At the r2SCAN level, tetragonal CaIrGa6 intermetallic in No. 123 shows a mean Bader charge (Ca) of 1.39 e, a mean Bader charge (Ir) of -1.41 e and a mean Bader charge (Ga) of 0.00 e.

At the r2SCAN+rVV10 shifted to the HSE06 gap level, triclinic C18H28N4O8 in No. 2 shows a refractive index at long wavelengths of 1.60, an electronic permittivity of 2.57, a refractive index at 589 nm of 1.62, a birefringence at long wavelengths of 0.206, a birefringence at 589 nm of 0.218 and a Abbe number of 48.

At the r2SCAN+rVV10 shifted to the HSE06 gap level, C6H5N3O4 in P-1 shows a refractive index at long wavelengths of 1.92, an electronic permittivity of 3.70, a refractive index at 589 nm of 2.06, a birefringence at long wavelengths of 0.687, a birefringence at 589 nm of 0.882 and a Abbe number of 7.4.

According to r2SCAN, monoclinic PdAu2Sn4 intermetallic in No. 12 has a states at the Fermi level of 0.33 per eV per atom.

According to r2SCAN, monoclinic Fe8Co2Ni intermetallic in No. 12 has an elastic constant (C11) of 272 GPa, an elastic constant (C12) of 158 GPa, an elastic constant (C13) of 131 GPa, an elastic constant (C22) of 257 GPa, an elastic constant (C23) of 158 GPa and an elastic constant (C33) of 278 GPa.

At the r2SCAN level, tetragonal MgFeRh intermetallic in No. 129 shows a magnetisation of 0.91 T and a spin polarisation at Fermi level of -4 %.

At the r2SCAN+rVV10 level, triclinic C13H14AgClN2O4S2 in No. 2 shows a volume of 10.4 Å³/atom.

According to r2SCAN, tetragonal yttrium gallium silicide (Y5GaSi2) in No. 140 has a magnetisation of 0.028 T and a spin polarisation at Fermi level of -15 %.

According to r2SCAN, tetragonal strontium rhodium iridium antimonide (Sr2RhIr3Sb4) in No. 115 has a volume of 22.2 Å³/atom.

At the r2SCAN level, tetragonal Zr2As3Se in No. 99 (remark: metallic, and in good metals electrons carry most of the heat) shows an electronic thermal conductivity by Wiedemann Franz at 300 K of 35 W/(m K), a bulk over shear modulus of 1.81, a longitudinal sound speed of 5.41 km/s, a transverse sound speed of 3.05 km/s, a mean sound speed of 3.40 km/s, a Debye temperature of 375 K and a minimum lattice thermal conductivity of 0.88 W/(m K).

At the r2SCAN level, rhombohedral HfCu2Au2 intermetallic in No. 166 shows a permittivity at 633 nm (ε1) of 1.1 and a permittivity at 633 nm (ε2) of 15.

According to HSE06, monoclinic Sr2RhTeO6 in No. 12 has a sizes of the largest moments within atomic spheres (Rh) of 0.67 μB.